Calculated properties

Ta2Nb5 in I4/mmm | r²SCAN | volume per atom 18.0 A^3/atom
Pb6STe6Zn in R3m | PBEsol | volume per atom 30.6 A^3/atom
CoSi2Ta5 in P-4m2 | HSE06 | E_f -0.22 eV atom⁻¹
HfN6Zr5 in P-62m | SevenNet-0 (machine-learned potential) | arithmetic mean of the Voigt and Reuss shear moduli 66.40 GPa | Young's modulus E in the Hill approximation 178.8 GPa | elastic constant C11 274.0 GPa | elastic constant C12 154.0 GPa | elastic constant C13 129.2 GPa | elastic constant C33 391.1 GPa
InLu4Pd5 in P4/mmm | SevenNet-l3i5 (machine-learned potential) | lowest optical-branch frequency at the BZ center (negative for an imaginary mode) 25.38 cm-1
NpO5S, isolated sheet | MACE-MPA-0+D3(BJ) (machine-learned potential) | E_f -2.08 eV atom⁻¹
Pb8S5SeTe2 in P2/m | LDA | computed minimum direct energy gap 0.232 eV
Ta2Zn in Fmmm | r²SCAN | volume per atom 16.8 A^3/atom
CuIn2MnS4 in Amm2 | PBEsol | computed band gap E_g 0.00 eV
AsS in C2/c, at 3 GPa | rev-vdW-DF2 | computed band gap E_g 0.95 eV; vs experiment: AsS (realgar, P21/c) at ambient pressure: band gap = 2.5 eV
Hf3O10Sr4 in I4/mmm | LDA | computed band gap E_g 3.52 eV
Al2GeMgO6 in P-3m1 | r²SCAN+D3(BJ) | volume per atom 10.4 A^3/atom